Crystal; Space group; Case; Method; Remark; Result; expt.
RbK2I3; P-3m1; -; GGA-PBEsol; -; elastic Debye temperature 123.0 K; -
AlCaF₆; Fm3̄m, No. 225; +1.5% strain along [111], no Poisson relaxation; GGA-PBEsol; -; "density of states within about 0.2 eV of the Fermi level 1.401 states/eV per atom; energy relative to the unstrained cell 0.865 meV/atom; uniaxial stress, positive in tension 1.014 GPa"; -
Al₅InAsSb₅; P3m1, No. 156; -; B1WC; -; volume 28.6 Å³/atom; -
GaAuS₂; P4₂/m, No. 84; -; MACE-MPA-0 (machine-learned potential); -; "shear modulus (Hill average) 6.69 GPa; Young's modulus (Hill average) 15.88 GPa; elastic constant C11 18.42 GPa; elastic constant C12 -3.44 GPa; elastic constant C13 3.22 GPa; elastic constant C33 45.35 GPa"; -
ordered Cs₁.₅Na₁.₅As; R3̄m, No. 166; -; GGA-PBEsol; doubtful: the gap is so narrow that the bands may be inverted; hole mass (harmonic mean over directions) 1.558 m_e; -
ordered GeS₀.₂Se₀.₄Te₀.₄; R3m, No. 160; under biaxial strain of +2% in the (0001) plane, other dimensions fixed; PET-OMat-S (machine-learned potential); without LO-TO splitting; top optical phonon 225 cm-1; -
wurtzite MgSe; P6₃mc, No. 186; ε_biax = -3% in the (101̄0) plane; r²SCAN; -; computed smallest direct gap 3.342 eV; unstrained MgSe (zinc blende, F-43m): band gap 4.05 eV (300 K)
La3Te2S; P-3m1; -; GGA-PBEsol; -; phonon-limited resistivity at 300 K 34.5 μΩ cm; -